When Fe₃OF₅ (C2/m) (T = 300 K) is calculated with r²SCAN+U, the size of cubic forces relative to harmonic forces in per cent for classical thermal motion is 20, the percentage share of four-phonon interactions in the scattering of heat-conducting phonons is 8 and the 100 × κ_C/(κ_P + κ_C) is 10.
When Zr₂Sb (I4/mmm) is calculated with PBEsol + SOC, the plasma frequency ω_p is 3.6 eV, the rms Fermi velocity is 0.35 ×10⁶ m/s, the N(E_F) for both spins is 0.87 per eV per atom, the Eliashberg coupling constant λ is 0.55, the λ_tr is 0.59 and the median phonon energy weighted by α_tr²F(ω)/ω is 16 meV.
We ran r²SCAN on cubic double perovskite Sr₂AlTaO₆ and found that its optical dielectric constant is 4.02, its ionic permittivity is 19.3, its refractive index (RI) is 2.00, its birefringence δ is 0.000, its normal-incidence reflectivity from ε_∞ is 0.112 and its electronic dipole polarizability is 14.1 Å³ per formula unit.
We ran HSE06 + SOC on AgCuCdGeSe₄ (I4̄) and found that its intrinsic a-axis conductivity normalised by the relaxation time τ at 600 K is 0.0021 ×10¹⁸ per Ω m s, its intrinsic a-axis conductivity normalised by the relaxation time τ at 900 K is 0.047 ×10¹⁸ per Ω m s, its intrinsic c-axis conductivity per unit relaxation time (σ_c/τ) at T = 600 K is 0.0022 ×10¹⁸ per Ω m s and its intrinsic c-axis conductivity per unit relaxation time (σ_c/τ) at T = 900 K is 0.049 ×10¹⁸ per Ω m s.
We ran r²SCAN and HSE06 on SrCa3Cu2O6 (Cm) (remark: signs depend on the cell's orientation) and found that its piezoelectric constant d31 is 0.4 pC/N, its piezoelectric constant d32 is -0.1 pC/N, its piezoelectric constant d33 is -0.3 pC/N and its piezoelectric constant d35 is -1.7 pC/N.
When stannite-type Cu₂ZnSiSe₄ is calculated with r²SCAN, the largest electro-optic tensor element r_ij is 2.19 pm/V, the largest EO figure of merit n³r is 53.3 pm/V and the highest n³r normalized by the relative permittivity in the field direction is 4.98 pm/V.
We ran r²SCAN on Ruddlesden–Popper Li₂SrTa₂O₇ (Cmcm) (T = 300 K) and found that its median heat-carrier speed in the most thermally conductive direction is 2.4 km/s and its τ_median of heat carriers along the axis of largest κ is 3.8 ps.
When holes in hexagonal Ho(OH)₃ is calculated with r²SCAN + SOC, the Seebeck coefficient S at T = 900 K and doping concentration 1e+18 cm⁻³ is 715 uV/K, the Seebeck coefficient S at T = 900 K and doping concentration 1e+19 cm⁻³ is 517 uV/K, the Seebeck coefficient S at T = 900 K and doping concentration 1e+20 cm⁻³ is 324 uV/K and the Seebeck coefficient S at T = 900 K and doping concentration 1e+21 cm⁻³ is 159 uV/K.